Simulation summary

Task: estimate the HSE03 result for the neutral La vacancy (3-fold site) in La₈Ge₅Sn (I4̄) (calculated in a cell of 28 atoms).
Answer: average DOS within approximately ±0.4 eV of the Fermi level 0.554 states/eV per atom

Q: What does PBEsol give for HfPd₂Au (P4/mmm)?
A: The average DOS within approximately ±0.4 eV of the Fermi level is 0.334 states/eV per atom.

Task: estimate the HSE06 result for a neutral Mg antisite on the In site in Mg₂VIn₃S₈ (R3̄m) (calculated in a cell of 28 atoms).
Answer: average DOS within approximately ±0.4 eV of the Fermi level 0.202 states/eV per atom, spin polarization ratio near the Fermi energy 57.25 %, total magnetic moment per cell 3 μ_B and largest local magnetic moment (spin contribution) 1.676 μ_B

Q: What does HSE12 give for TaWMo2C4 (P3m1)?
A: The average DOS within approximately ±0.4 eV of the Fermi level is 0.241 states/eV per atom.

Q: What does PBEsol give for La substituting for Y in Ba2YPdO6 (Fm-3m) (1 in 4)?
A: The average DOS within approximately ±0.4 eV of the Fermi level is 0.732 states/eV per atom.

Q: What does PBEsol give for a Sb-on-Sn substitution (5-fold site) in LaNiAuSn₂ (Cmme) (substitution level 1/12)?
A: The average DOS within approximately ±0.4 eV of the Fermi level is 0.411 states/eV per atom.

Q: What does LDA give for Zn₂Sn₂PBiSb₂ (C2)?
A: The average DOS within approximately ±0.4 eV of the Fermi level is 0.079 states/eV per atom.

Task: estimate the LDA result for the neutral Si vacancy (4-fold site) in Ba₂ZnGa₄Si₃ (P4̄m2) (calculated in a cell of 30 atoms).
Answer: average DOS within approximately ±0.4 eV of the Fermi level 0.301 states/eV per atom

Q: What does LAK give for Pb substituting for Mg in MgTi4InC2 (P-6m2) (1 in 4)?
A: The average DOS within approximately ±0.4 eV of the Fermi level is 0.451 states/eV per atom.

Q: What does r2SCAN+rVV10 give for In substituting for Sn in NbSnS2Se2 (P-3m1) (1 in 4)?
A: The average DOS within approximately ±0.4 eV of the Fermi level is 0.371 states/eV per atom.

Q: What does HSE06 give for MgAu₄Zn₂Al (R3̄m)?
A: The average DOS within approximately ±0.4 eV of the Fermi level is 0.216 states/eV per atom.

Task: estimate the PBEsol result for neutral H at an interstitial site in Hf₃Zr₂C₅ (I4/mmm) (calculated in a cell of 50 atoms).
Answer: average DOS within approximately ±0.4 eV of the Fermi level 0.153 states/eV per atom

Task: estimate the AM05 result for a Ni-on-Cu substitution (next to 4 Al and 8 Cu) in Cu₅Al₄ (I4/mmm) (substitution level 1/15).
Answer: average DOS within approximately ±0.4 eV of the Fermi level 0.281 states/eV per atom

Task: estimate the HSE06 result for Ti₃Ni₂Si₄ (C2/m).
Answer: average DOS within approximately ±0.4 eV of the Fermi level 0.338 states/eV per atom

Task: estimate the PBEsol result for a Co-on-Cu substitution (site 1 of 3) in Mg₂HfCu₉ (R3̄m) (substitution level 1/36).
Answer: average DOS within approximately ±0.4 eV of the Fermi level 0.528 states/eV per atom and spin polarization ratio near the Fermi energy -1.95 %

Q: What does PBEsol give for HfZr₂Pd (P4/mmm)?
A: The average DOS within approximately ±0.4 eV of the Fermi level is 0.889 states/eV per atom.

Task: estimate the PBEsol+SOC result for an Ir-on-Ru substitution in Ba₃Ru₂NiO₉ (P3̄m1) (substitution level 1/4) (remark: not the ground state).
Answer: average DOS within approximately ±0.4 eV of the Fermi level 0.495 states/eV per atom, total magnetic moment per cell 10.32 μ_B, largest local magnetic moment (spin contribution) 1.638 μ_B and highest atom-resolved orbital moment mL in absolute value 0.143 μ_B

Task: estimate the GFN1-xTB (tight binding) result for NbWS₄ (Cm) (remark: doubtful: it relaxed to a cell whose proportions differ from the given one's by over 8%).
Answer: average DOS within approximately ±0.4 eV of the Fermi level 0.501 states/eV per atom

Q: What does HSE03 give for a neutral W-on-Al antisite (site 1 of 6) in TiNbW2Al12 (Pmmm) (32-atom cell)?
A: The average DOS within approximately ±0.4 eV of the Fermi level is 0.267 states/eV per atom.

Q: What does r2SCAN+SOC give for Ta₂VMo₃ (R3̄m)?
A: The average DOS within approximately ±0.4 eV of the Fermi level is 0.736 states/eV per atom and the enthalpy of mixing ΔH_mix from the Fd3̄m end members TaV₂ and TaMo₂ is -63.41 meV/atom.

Q: What does vdW-DF3-opt1 give for RhAu8 (I4/mmm)?
A: The average DOS within approximately ±0.4 eV of the Fermi level is 0.583 states/eV per atom.

Task: estimate the r2SCAN result for Zn substituting for Pt (site 1 of 2) in La3IrPt2 (C2/m) (1 in 12).
Answer: average DOS within approximately ±0.4 eV of the Fermi level 0.613 states/eV per atom

Q: What does TM give for a Mg-on-Al substitution in B20 PdAl (substitution level 1/16)?
A: The average DOS within approximately ±0.4 eV of the Fermi level is 0.305 states/eV per atom.

Task: estimate the HISS result for a neutral Rh antisite on the Al site in Ca₂RhAl₃ (R3̄m) (calculated in a cell of 24 atoms).
Answer: average DOS within approximately ±0.4 eV of the Fermi level 0.408 states/eV per atom